First-principles data

compound; symmetry; theory; remark; result
SiGe5O12; Cm; rigid-ion Morse (force field); doubtful: the cell and its end members may not have kept one structure; mixing enthalpy with respect to Ibam SiO2 and Ibam GeO2 4.259 meV atom⁻¹
Ni5Al; Pmmn; SevenNet-0 (machine-learned potential); -; softest optical mode frequency at q = 0 (negative if unstable) 96.54 cm⁻¹
BaCaWO3F4; Cc; DFT (PBEsol); doubtful; electron effective mass 2.09 m0
V4SeS7; P3m1; rVV10; -; heat of formation -0.94 eV atom⁻¹